| Compound | Space group | Functional | Remark | Highest zone-center phonon frequency [cm-1] |
|---|---|---|---|---|
| AlNO4 | I-4 | DFT (PBEsol) | without LO-TO splitting | 941 |